DFT (r2SCAN) run on Ba2SrMoO6 in C2/m finished: elastic constant (C44) = 24.0 GPa, elastic constant (C55) = 58.3 GPa, elastic constant (C66) = 20.9 GPa, elastic constant (C15) = 11.3 GPa, elastic constant (C25) = -15.4 GPa, elastic constant (C35) = -15.2 GPa